Calculated properties

According to HSE06-D3(BJ), the band of the O-H stretch of OH bonded to Hf and O (one mode per cell) at the reacting site after the step O-HfCl3* + H2O2 → O-HfCl2(OOH)* + HCl (earlier: HfCl4 binds at O-H and loses Cl as HCl) on α-cristobalite SiO2(101) with 4.9 single silanols per nm² (1.6 nm² cell) (remark: such values missed their lab check in r2SCAN+rVV10; the product may have lower forms) has a harmonic wavenumber of 3720 cm-1.